Relaxed structures from a DFT study of these cases:
- an O vacancy with added 2 H near the interface of SiO2 on Si(001) (model 2)
- an O vacancy near the interface of SiO2 on Si(001) (model 2)

They can include metastable forms and reference structures, such as a clean host or a free molecule. Learned potentials proposed many of the starting structures, and made any amorphous part.

A periodic cell (H8O83Si167, charge +2), relaxed in r2SCAN:
258
Lattice="12.1738 0 0 0 12.1738 0 0.0833 -0.0539 29.9199" pbc="T T T"
H 12.135 8.166 0.041
Si 9.077 6.951 0.205
Si 7.034 10.749 0.532
Si 4.095 5.255 0.654
O 7.862 7.94 0.652
Si 0.933 0.41 0.816
O 8.603 5.581 0.925
H 3.527 1.234 1.117
Si 10.056 3.011 1.081
O 3.861 6.804 1.054
Si 11.174 7.756 1.082
O 2.046 11.427 1.141
Si 4.913 1.762 1.22
Si 0.019 4.1 1.201
Si 10.91 11.645 1.258
Si 7.321 8.843 1.932
O 2.986 9.104 1.886
Si 6.149 0.053 2.209
Si 8.733 4.594 2.227
Si 1.131 2.342 2.288
Si 4.736 3.767 2.359
Si 3.54 7.654 2.411
Si 9.919 1.154 2.477
Si 12.057 6.067 2.456
Si 10.998 9.655 2.46
Si 2.514 10.569 2.453
Si 6.736 4.279 3.531
Si 5.589 8.004 3.503
Si 7.929 0.664 3.634
Si 9.035 9.19 3.616
Si 4.354 11.5 3.614
Si 2.956 3.012 3.673
Si 1.795 6.679 3.702
Si 10.275 5.461 3.816
Si 0.637 10.227 3.827
Si 11.646 1.818 3.869
Si 6.128 6.131 4.896
Si 3.676 1.169 4.973
Si 7.305 2.482 4.987
Si 9.64 7.352 5.043
Si 4.939 9.716 5.016
Si 8.492 10.995 5.016
Si 2.392 4.843 5.051
Si 0.047 12.112 5.127
Si 10.972 3.66 5.156
Si 1.221 8.433 5.168
Si 4.29 5.486 6.311
Si 1.893 0.567 6.417
Si 5.485 1.835 6.35
Si 9.11 3.039 6.423
Si 7.855 6.709 6.405
Si 11.5 7.892 6.435
Si 3.102 9.097 6.406
Si 6.703 10.364 6.406
Si 10.334 11.544 6.404
Si 0.617 4.275 6.486
Si 6.092 0.017 7.742
Si 4.88 3.664 7.719
Si 9.736 1.198 7.762
Si 1.249 2.402 7.772
Si 8.499 4.878 7.764
Si 12.143 6.094 7.821
Si 3.68 7.277 7.752
Si 7.28 8.537 7.773
Si 10.936 9.733 7.785
Si 2.48 10.924 7.778
Si 7.918 0.59 9.115
Si 11.583 1.782 9.119
Si 3.064 3.043 9.12
Si 6.686 4.255 9.127
Si 1.834 6.72 9.13
Si 5.465 7.926 9.14
Si 9.107 9.128 9.134
Si 0.618 10.335 9.122
Si 4.287 11.58 9.129
Si 10.316 5.467 9.155
Si 3.658 1.212 10.504
Si 7.285 2.395 10.471
Si 10.941 3.604 10.463
Si 2.441 4.877 10.466
Si 6.101 6.105 10.481
Si 9.725 7.321 10.496
Si 1.224 8.539 10.519
Si 4.869 9.768 10.502
Si 8.526 10.957 10.501
Si 12.191 12.139 10.517
Si 9.117 2.964 11.815
Si 0.592 4.257 11.793
Si 4.276 5.49 11.823
Si 1.847 0.574 11.891
Si 5.479 1.799 11.875
Si 7.912 6.734 11.861
Si 11.54 7.939 11.867
Si 3.044 9.197 11.88
Si 6.696 10.382 11.856
Si 10.363 11.514 11.886
Si 8.511 4.825 13.099
Si 12.118 6.067 13.148
Si 3.688 7.34 13.148
Si 9.713 1.151 13.226
Si 1.218 2.45 13.153
Si 4.902 3.663 13.187
Si 7.353 8.61 13.225
Si 10.981 9.726 13.332
Si 6.03 12.143 13.282
Si 2.425 10.956 13.368
Si 1.798 6.752 14.385
Si 11.575 1.819 14.498
Si 3.057 3.062 14.489
Si 6.75 4.273 14.536
Si 10.263 5.429 14.495
Si 5.52 7.969 14.515
Si 7.874 0.528 14.615
Si 9.138 9.169 14.711
Si 0.595 10.348 14.783
Si 4.27 11.505 14.774
Si 2.51 4.985 15.698
Si 6.387 6.215 15.803
Si 7.426 2.465 15.887
Si 10.953 3.622 15.856
Si 9.41 7.125 15.884
Si 12.129 0.145 16.036
Si 3.597 1.306 15.955
Si 1.162 8.35 15.99
Si 4.861 9.558 16.142
Si 8.479 10.987 16.165
O 7.879 6.657 16.479
Si 0.595 4.525 17.009
Si 4.247 6.018 16.975
Si 5.56 1.887 17.115
Si 11.485 7.318 17.146
Si 10.089 0.243 17.292
Si 9.345 2.603 17.316
Si 3.209 8.21 17.313
Si 1.758 0.906 17.373
Si 6.762 9.938 17.558
O 12.107 5.889 17.684
O 5.957 0.798 18.238
O 5.47 3.247 18.313
H 2.151 11.963 18.265
Si 1.48 3.003 18.515
O 11.298 8.186 18.507
Si 4.26 4.468 18.693
O 2.986 3.53 18.942
O 3.011 8.462 18.928
Si 5.967 11.555 19.032
H 5.958 2.954 19.108
O 9.745 10.141 19.327
Si 7.309 8.386 19.358
Si 10.405 11.62 19.449
O 6.281 7.104 19.5
O 8.844 7.749 19.497
Si 10.226 8.633 19.603
O 4.47 11.322 19.608
Si 9.01 3.079 19.767
O 0.668 3.015 19.914
O 11.973 11.592 19.894
O 4.887 4.94 20.106
O 7.838 2.069 20.246
O 6.969 11.766 20.298
H 8.53 5.408 20.357
Si 2.925 8.298 20.537
O 9.56 0.161 20.646
O 10.352 2.893 20.616
H 7.089 9.193 20.582
O 8.271 4.533 20.705
Si 5.391 6.383 20.66
O 2.266 0.01 20.771
Si 8.034 0.587 20.968
O 4.101 7.27 21.041
O 1.447 7.819 20.972
O 10.995 8.626 21.006
Si 3.593 11.254 20.97
Si 11.886 2.739 21.165
O 3.184 9.72 21.232
Si 0.697 12.056 21.178
O 0.062 1.271 21.717
O 11.672 6.334 21.836
Si 12.205 7.861 21.767
O 6.398 5.968 21.882
O 4.506 11.726 22.2
Si 7.38 4.754 22.283
O 0.658 10.951 22.319
H 7.839 0.672 22.411
O 12.058 3.786 22.352
O 6.707 3.34 22.62
Si 11.992 5.259 22.993
O 0.146 8.596 23.21
O 8.414 5.174 23.419
O 1.21 5.698 23.645
Si 12.235 10.178 23.594
Si 4.595 0.011 23.747
O 5.016 1.571 23.668
O 10.717 10.709 23.785
Si 6.177 2.611 24.024
O 10.879 5.361 24.143
O 3.146 11.952 24.422
Si 9.476 4.783 24.63
O 5.715 11.394 24.576
O 9.591 3.174 24.718
O 8.206 10.675 24.744
O 7.389 1.843 24.766
O 5.575 3.785 24.925
O 3.295 5.223 24.942
O 5.679 6.358 24.915
O 6.35 8.884 24.942
O 0.983 10.494 24.886
Si 9.735 11.086 25.021
Si 1.709 5.38 25.148
O 9.714 0.535 25.204
Si 6.733 10.403 25.334
Si 8.88 1.903 25.431
Si 4.799 5.099 25.438
Si 2.409 10.994 25.498
O 1.033 3.957 25.573
Si 6.06 7.608 25.874
O 3.348 9.727 25.852
O 9.112 5.466 26.033
O 1.311 6.611 26.128
O 10.291 10.165 26.218
O 2.967 2.484 26.516
Si 1.42 2.896 26.747
O 0.49 1.543 26.79
O 7.361 7.261 26.765
O 4.827 7.877 26.877
O 2.182 11.755 26.898
O 8.775 2.218 27.003
O 4.775 5.117 27.047
O 6.668 10.56 26.958
H 3.645 2.562 27.197
Si 8.256 6.028 27.295
Si 3.731 8.989 27.256
O 12.012 8.48 27.442
Si 1.092 7.415 27.531
Si 11.134 9.858 27.556
Si 0.913 0.222 27.666
O 7.313 4.798 27.778
O 12.021 11.193 27.814
O 2.413 8.297 27.878
O 5.436 2.897 28.068
O 1.164 3.673 28.122
Si 5.772 4.489 28.14
O 5.477 0.282 28.265
O 4.433 10.02 28.301
Si 5.832 10.86 28.351
O 9.304 0.142 28.475
Si 8.881 1.706 28.525
O 9.168 6.581 28.514
O 0.913 6.26 28.667
O 10.024 9.777 28.756
Si 5.86 1.657 29.041
O 1.262 0.74 29.162
O 7.457 1.788 29.275
Si 1.304 4.782 29.27
O 9.87 2.646 29.389
O 5.465 5.133 29.577
Si 9.405 11.087 29.573
O 2.869 4.732 29.74

A periodic cell (H8O83Si167, charge +2), relaxed in r2SCAN:
258
Lattice="12.1738 0 0 0 12.1738 0 0.0833 -0.0539 29.9199" pbc="T T T"
H 12.126 8.157 0.04
Si 9.063 6.946 0.204
Si 7.024 10.747 0.537
Si 4.078 5.253 0.654
O 7.851 7.94 0.653
Si 0.925 0.407 0.82
O 8.587 5.581 0.933
H 3.522 1.231 1.126
Si 10.04 3.007 1.081
O 3.845 6.802 1.058
Si 11.162 7.752 1.08
O 2.037 11.426 1.149
Si 4.908 1.76 1.223
Si 12.176 4.098 1.203
Si 10.9 11.642 1.258
Si 7.311 8.841 1.934
O 2.976 9.103 1.893
Si 6.142 0.052 2.214
Si 8.72 4.591 2.231
Si 1.12 2.342 2.29
Si 4.725 3.767 2.36
Si 3.529 7.651 2.416
Si 9.908 1.151 2.478
Si 12.044 6.065 2.458
Si 10.989 9.651 2.459
Si 2.505 10.567 2.459
Si 6.723 4.277 3.535
Si 5.579 8.001 3.506
Si 7.92 0.662 3.638
Si 9.026 9.187 3.618
Si 4.346 11.499 3.619
Si 2.946 3.011 3.674
Si 1.783 6.677 3.705
Si 10.263 5.458 3.819
Si 0.625 10.224 3.83
Si 11.636 1.816 3.87
Si 6.118 6.13 4.9
Si 3.666 1.169 4.975
Si 7.295 2.48 4.991
Si 9.629 7.35 5.046
Si 4.929 9.714 5.019
Si 8.483 10.993 5.019
Si 2.382 4.841 5.053
Si 0.036 12.11 5.128
Si 10.961 3.658 5.158
Si 1.21 8.431 5.172
Si 4.279 5.484 6.314
Si 1.883 0.566 6.418
Si 5.474 1.833 6.355
Si 9.1 3.039 6.426
Si 7.845 6.709 6.409
Si 11.489 7.891 6.438
Si 3.092 9.096 6.408
Si 6.693 10.363 6.41
Si 10.324 11.543 6.407
Si 0.607 4.274 6.488
Si 6.081 0.015 7.747
Si 4.871 3.664 7.722
Si 9.726 1.198 7.765
Si 1.239 2.401 7.773
Si 8.489 4.878 7.768
Si 12.133 6.094 7.823
Si 3.67 7.276 7.755
Si 7.269 8.537 7.778
Si 10.925 9.732 7.789
Si 2.47 10.923 7.78
Si 7.908 0.591 9.117
Si 11.573 1.782 9.12
Si 3.054 3.042 9.121
Si 6.677 4.256 9.132
Si 1.823 6.719 9.132
Si 5.454 7.926 9.145
Si 9.097 9.129 9.139
Si 0.609 10.335 9.123
Si 4.275 11.577 9.134
Si 10.307 5.468 9.158
Si 3.647 1.212 10.506
Si 7.277 2.396 10.475
Si 10.932 3.604 10.464
Si 2.43 4.876 10.467
Si 6.093 6.106 10.485
Si 9.716 7.322 10.501
Si 1.214 8.539 10.522
Si 4.857 9.765 10.511
Si 8.516 10.96 10.506
Si 12.18 12.138 10.517
Si 9.11 2.966 11.818
Si 0.584 4.257 11.795
Si 4.266 5.489 11.822
Si 1.835 0.574 11.891
Si 5.469 1.798 11.876
Si 7.902 6.738 11.866
Si 11.532 7.942 11.87
Si 3.03 9.194 11.89
Si 6.685 10.384 11.86
Si 10.355 11.516 11.889
Si 8.501 4.827 13.101
Si 12.107 6.069 13.148
Si 9.705 1.153 13.23
Si 1.204 2.447 13.155
Si 4.894 3.664 13.185
Si 3.68 7.332 13.155
Si 7.352 8.617 13.23
Si 10.972 9.73 13.337
Si 6.022 12.147 13.289
Si 2.411 10.96 13.374
Si 1.784 6.748 14.392
Si 11.564 1.828 14.508
Si 3.048 3.055 14.484
Si 6.739 4.269 14.536
Si 10.253 5.438 14.495
Si 5.514 7.977 14.512
Si 7.868 0.532 14.618
Si 9.133 9.184 14.723
Si 0.583 10.354 14.792
Si 4.258 11.502 14.778
Si 2.503 4.97 15.7
Si 6.389 6.22 15.787
Si 7.427 2.467 15.887
Si 10.892 3.616 15.862
Si 9.406 7.135 15.888
Si 3.602 1.315 15.962
Si 1.163 8.354 15.994
Si 12.085 0.147 16.052
Si 4.862 9.563 16.144
Si 8.479 11.006 16.178
O 7.873 6.663 16.465
Si 4.246 6.03 16.949
Si 0.541 4.535 16.979
Si 5.574 1.877 17.123
Si 11.486 7.327 17.144
Si 10.051 0.308 17.32
Si 3.213 8.217 17.319
Si 1.747 0.872 17.367
Si 9.292 2.664 17.372
Si 6.766 9.938 17.549
O 12.113 5.894 17.685
O 5.947 0.8 18.262
O 5.482 3.254 18.305
H 2.169 11.989 18.313
Si 1.524 3.015 18.414
O 11.344 8.191 18.505
Si 4.296 4.492 18.659
O 2.999 3.549 18.913
O 3.035 8.452 18.936
Si 6 11.543 19.038
H 5.995 2.989 19.094
Si 7.319 8.372 19.335
O 9.823 10.168 19.279
O 6.274 7.103 19.442
O 8.867 7.807 19.429
Si 10.442 11.65 19.456
Si 10.251 8.65 19.581
O 4.51 11.3 19.635
Si 8.973 3.179 19.822
O 12.031 11.646 19.858
O 0.916 3.233 20.125
O 4.859 4.953 20.091
O 7.935 1.974 20.174
O 10.503 2.844 20.344
O 7.035 11.716 20.279
Si 2.965 8.28 20.549
H 1.702 3.538 20.612
Si 5.45 6.374 20.649
H 7.081 9.166 20.564
O 9.634 0.1 20.727
O 2.318 0.014 20.791
O 8.382 4.401 20.756
Si 8.091 0.547 20.963
O 4.156 7.271 21.047
O 1.483 7.789 20.975
O 11.027 8.638 20.985
Si 3.636 11.235 20.995
Si 11.829 2.757 21.221
O 3.187 9.711 21.243
Si 0.742 12.059 21.159
O 0.147 1.315 21.673
O 6.469 5.918 21.819
O 11.688 6.344 21.843
Si 12.228 7.869 21.75
Si 7.503 4.692 22.141
O 4.541 11.7 22.229
O 0.644 10.98 22.311
H 7.85 0.653 22.399
O 11.916 3.798 22.402
O 6.717 3.333 22.584
Si 11.938 5.299 23.035
O 0.176 8.611 23.19
O 8.423 5.127 23.395
O 1.203 5.643 23.638
Si 12.238 10.187 23.587
O 5.037 1.578 23.661
Si 4.619 0.024 23.769
O 10.717 10.701 23.784
Si 6.205 2.635 23.982
O 10.857 5.428 24.197
O 3.158 11.969 24.427
Si 9.447 4.789 24.623
O 5.722 11.411 24.621
O 7.415 1.867 24.742
O 9.64 3.182 24.732
O 8.209 10.677 24.761
O 5.587 3.784 24.912
O 3.295 5.2 24.925
O 5.663 6.369 24.907
O 0.99 10.512 24.872
O 6.346 8.892 24.959
Si 9.739 11.091 25.022
Si 1.712 5.353 25.149
O 9.728 0.54 25.19
Si 8.897 1.915 25.419
Si 4.807 5.093 25.417
Si 6.739 10.405 25.358
Si 2.416 11.003 25.495
O 1.034 3.935 25.579
O 3.345 9.73 25.846
Si 6.046 7.607 25.876
O 9.066 5.453 26.032
O 1.31 6.594 26.115
O 10.301 10.175 26.219
O 2.957 2.451 26.539
O 0.48 1.527 26.796
Si 1.414 2.877 26.759
O 7.334 7.254 26.783
O 4.809 7.872 26.876
O 2.181 11.749 26.901
O 8.777 2.211 26.996
O 4.768 5.108 27.029
O 6.677 10.553 26.983
H 3.651 2.576 27.197
Si 8.231 6.018 27.301
Si 3.719 8.988 27.251
O 11.998 8.464 27.431
Si 1.083 7.404 27.517
Si 11.132 9.849 27.558
Si 0.912 0.209 27.674
O 7.298 4.786 27.796
O 12.029 11.173 27.832
O 2.396 8.296 27.865
O 5.408 2.893 28.072
O 1.149 3.661 28.129
Si 5.751 4.484 28.135
O 5.457 0.274 28.272
O 4.421 10.014 28.3
Si 5.819 10.854 28.361
O 9.297 0.137 28.475
Si 8.872 1.702 28.517
O 9.152 6.571 28.516
O 0.902 6.252 28.656
O 10.016 9.77 28.755
Si 5.845 1.652 29.039
O 1.26 0.735 29.167
O 7.444 1.783 29.26
Si 1.286 4.776 29.27
O 9.854 2.641 29.39
O 5.438 5.135 29.569
Si 9.396 11.082 29.57
O 2.848 4.728 29.749

A periodic cell (H8O83Si167, charge +2), relaxed in HSE06:
258
Lattice="12.1738 0 0 0 12.1738 0 0.0833 -0.0539 29.9199" pbc="T T T"
H 12.077 8.166 0.074
Si 9.029 6.954 0.267
Si 7.016 10.75 0.563
Si 4.097 5.258 0.702
O 7.814 7.928 0.725
Si 0.926 0.407 0.844
O 8.585 5.574 0.978
Si 10.048 3.011 1.124
O 3.893 6.809 1.096
Si 11.134 7.752 1.125
H 3.514 1.228 1.188
Si 0.006 4.097 1.246
O 2.04 11.431 1.174
Si 4.9 1.759 1.253
Si 10.905 11.64 1.287
O 2.984 9.104 1.913
Si 7.296 8.858 1.983
Si 6.148 0.058 2.232
Si 1.126 2.338 2.311
Si 8.73 4.587 2.271
Si 4.736 3.761 2.392
Si 3.541 7.659 2.439
Si 9.921 1.148 2.506
Si 12.043 6.069 2.486
Si 10.988 9.654 2.492
Si 2.511 10.566 2.474
Si 5.583 8.011 3.537
Si 6.734 4.269 3.557
Si 9.027 9.195 3.643
Si 4.356 11.497 3.626
Si 7.929 0.661 3.651
Si 2.953 3.003 3.688
Si 1.791 6.676 3.713
Si 10.272 5.458 3.846
Si 0.634 10.221 3.843
Si 11.648 1.814 3.888
Si 6.133 6.127 4.906
Si 3.68 1.164 4.977
Si 7.31 2.476 5.002
Si 4.939 9.722 5.033
Si 8.494 10.999 5.032
Si 2.393 4.838 5.053
Si 9.639 7.354 5.055
Si 0.051 12.107 5.135
Si 10.977 3.655 5.17
Si 1.224 8.427 5.176
Si 5.489 1.826 6.349
Si 4.294 5.477 6.304
Si 1.9 0.563 6.414
Si 9.117 3.03 6.429
Si 7.861 6.699 6.408
Si 11.503 7.886 6.435
Si 3.106 9.092 6.405
Si 6.708 10.36 6.411
Si 10.341 11.539 6.406
Si 0.624 4.271 6.488
Si 6.102 0.013 7.734
Si 4.889 3.656 7.706
Si 3.687 7.267 7.736
Si 9.748 1.191 7.758
Si 1.262 2.397 7.764
Si 8.51 4.868 7.761
Si 12.15 6.088 7.814
Si 7.286 8.526 7.761
Si 10.947 9.728 7.777
Si 2.49 10.92 7.765
Si 7.93 0.578 9.098
Si 11.598 1.772 9.104
Si 3.079 3.038 9.103
Si 6.696 4.241 9.111
Si 10.33 5.453 9.146
Si 1.843 6.715 9.108
Si 5.474 7.907 9.116
Si 9.117 9.112 9.109
Si 0.635 10.33 9.101
Si 4.299 11.568 9.106
Si 7.3 2.381 10.446
Si 10.964 3.589 10.447
Si 2.459 4.877 10.436
Si 3.68 1.203 10.472
Si 6.107 6.088 10.454
Si 9.739 7.312 10.47
Si 1.246 8.537 10.488
Si 4.884 9.75 10.461
Si 8.538 10.938 10.467
Si 0.039 12.13 10.491
Si 5.495 1.789 11.843
Si 9.133 2.948 11.784
Si 0.623 4.248 11.762
Si 4.284 5.487 11.799
Si 7.919 6.72 11.816
Si 11.562 7.94 11.82
Si 3.073 9.18 11.84
Si 6.708 10.355 11.809
Si 10.384 11.48 11.835
Si 1.878 0.555 11.853
Si 8.519 4.813 13.046
Si 1.3 2.448 13.107
Si 4.905 3.654 13.143
Si 12.155 6.076 13.086
Si 3.713 7.341 13.127
Si 9.73 1.11 13.162
Si 7.355 8.583 13.177
Si 6.026 12.111 13.221
Si 11 9.711 13.295
Si 2.469 10.935 13.315
Si 1.822 6.739 14.346
Si 11.643 1.733 14.385
Si 10.288 5.447 14.396
Si 7.894 0.449 14.534
Si 3.112 3.036 14.507
Si 6.746 4.291 14.468
Si 5.542 7.968 14.501
Si 9.142 9.118 14.643
Si 0.652 10.3 14.709
Si 4.289 11.494 14.74
Si 7.355 2.416 15.736
Si 11.113 3.65 15.656
Si 2.581 5.002 15.664
Si 6.38 6.207 15.789
Si 9.417 7.094 15.835
Si 0.086 0.093 15.941
Si 1.177 8.327 15.949
Si 3.698 1.271 15.973
Si 4.87 9.577 16.113
Si 8.48 10.906 16.096
O 7.896 6.63 16.418
Si 9.506 2.3 16.574
Si 0.676 4.518 16.955
Si 4.255 6.056 16.993
Si 10.196 0.085 17.096
Si 11.486 7.295 17.094
Si 5.591 2.012 17.21
Si 3.218 8.225 17.267
Si 1.819 0.916 17.351
O 12.096 5.847 17.577
Si 6.737 10.008 17.567
O 5.407 3.397 18.048
H 2.165 11.967 18.254
O 6.151 1.019 18.406
Si 1.504 3.02 18.509
O 11.292 8.119 18.473
Si 4.314 4.444 18.666
H 8.991 4.012 18.869
O 2.985 8.503 18.869
O 2.966 3.589 18.977
Si 6.035 11.689 19.056
O 9.89 10.204 19.21
Si 10.534 11.675 19.328
O 8.816 7.889 19.421
Si 7.275 8.457 19.402
H 7.167 2.069 19.537
Si 10.235 8.666 19.539
O 6.255 7.197 19.595
O 4.543 11.493 19.635
O 0.538 3.018 19.812
O 12.075 11.708 19.826
O 4.92 4.969 20.07
O 7.909 2.135 20.19
Si 8.941 3.546 20.259
O 7.057 11.843 20.338
O 9.668 0.23 20.504
Si 2.915 8.345 20.481
H 7.101 9.31 20.601
Si 5.35 6.397 20.698
O 2.312 0.061 20.815
O 10.3 2.917 20.785
O 1.42 7.95 20.934
Si 8.193 0.583 20.97
O 4.019 7.267 20.996
O 10.968 8.662 20.957
Si 3.645 11.315 20.979
O 3.255 9.769 21.138
Si 11.892 2.796 21.171
O 8.248 4.585 21.227
Si 0.735 12.125 21.174
O 0.106 1.336 21.716
Si 12.185 7.926 21.73
O 11.708 6.389 21.809
O 6.224 6.02 22.015
O 4.537 11.731 22.241
O 12.166 3.867 22.31
O 0.598 11.008 22.293
H 8.088 0.799 22.404
Si 7.237 4.851 22.498
O 6.534 3.42 22.794
Si 11.934 5.313 22.982
O 0.092 8.658 23.173
Si 12.192 10.229 23.576
Si 4.581 -0.004 23.797
O 4.946 1.561 23.771
O 8.105 5.266 23.784
O 1.076 5.769 23.76
O 10.681 10.764 23.802
O 10.692 5.348 23.986
Si 6.06 2.642 24.155
O 3.128 11.9 24.436
O 5.706 11.38 24.615
Si 9.373 4.815 24.711
O 9.506 3.2 24.763
O 8.187 10.639 24.79
O 7.302 1.874 24.86
O 0.948 10.508 24.865
O 3.172 5.224 25.05
O 5.538 6.356 24.982
O 6.309 8.867 24.972
O 5.418 3.752 25.107
Si 9.702 11.106 25.052
O 9.626 0.553 25.221
Si 1.59 5.405 25.237
Si 6.709 10.378 25.372
Si 8.808 1.928 25.48
Si 4.676 5.107 25.542
Si 2.36 10.982 25.517
O 0.903 3.986 25.652
Si 6.013 7.595 25.907
O 3.274 9.714 25.916
O 9.228 5.463 26.176
O 1.222 6.633 26.221
O 10.3 10.203 26.242
O 2.871 2.484 26.521
O 7.349 7.224 26.73
Si 1.341 2.917 26.798
O 0.412 1.57 26.869
O 2.111 11.779 26.889
O 4.83 7.918 26.952
O 6.637 10.542 26.994
O 8.756 2.225 27.055
H 3.568 2.579 27.176
O 4.691 5.159 27.151
Si 8.244 6.028 27.335
Si 3.702 9 27.316
O 11.992 8.516 27.523
Si 1.058 7.438 27.619
Si 11.104 9.885 27.6
Si 0.873 0.239 27.704
O 7.267 4.809 27.779
O 2.398 8.293 27.949
O 11.985 11.215 27.881
O 5.397 2.908 28.102
O 1.167 3.698 28.181
Si 5.735 4.499 28.178
O 5.478 0.289 28.293
O 4.396 10.052 28.343
Si 5.809 10.865 28.382
O 9.269 0.164 28.541
Si 8.852 1.725 28.576
O 9.093 6.609 28.581
O 0.891 6.282 28.755
O 9.977 9.799 28.779
Si 5.834 1.669 29.066
O 1.261 0.736 29.195
O 7.425 1.818 29.315
Si 1.294 4.8 29.332
O 9.842 2.66 29.439
O 5.467 5.112 29.635
Si 9.377 11.099 29.616
O 2.85 4.754 29.819
